Simulation summary

Formula; Method; Remark; Gate electrode EWF [eV]
Os3Ti electrode on a-HfO2; r²SCAN; "a learned potential made the glass; this method failed a lab check: effective work function on HfO₂"; 4.14
Ba3Be electrode on a-HfO2; r²SCAN; "a learned potential made the glass; this method failed a lab check: effective work function on HfO₂"; 3.32
AlMo electrode on a-HfO2; r²SCAN; "a learned potential made the glass; this method failed a lab check: effective work function on HfO₂"; 3.69
V electrode on a-ZrO2; r²SCAN; "a learned potential made the glass; this method failed a lab check: effective work function on HfO₂"; 3.88
Re3Hf electrode on a-HfO2; r²SCAN; "a learned potential made the glass; this method failed a lab check: effective work function on HfO₂"; 3.78
Pt3Be on amorphous HfO2; r²SCAN; "a learned potential made the glass; this method failed a lab check: effective work function on HfO₂"; 4.81
CoPt electrode on a-HfSiO4; r²SCAN; "a learned potential made the glass; this method failed a lab check: effective work function on HfO₂"; 4.90
Pt electrode on a-ZrO2; r²SCAN; "a learned potential made the glass; this method failed a lab check: effective work function on HfO₂"; 5.09
Pt3Cu on amorphous ZrO2; r²SCAN; "a learned potential made the glass; this method failed a lab check: effective work function on HfO₂"; 4.94
LaTa on amorphous Al2O3; r²SCAN; "a learned potential made the glass; this method failed a lab check: effective work function on HfO₂"; 3.38
LaNi electrode on a-HfSiO4; r²SCAN; "a learned potential made the glass; this method failed a lab check: effective work function on HfO₂"; 3.72
FePt electrode on a-HfO2; r²SCAN; "a learned potential made the glass; this method failed a lab check: effective work function on HfO₂"; 4.74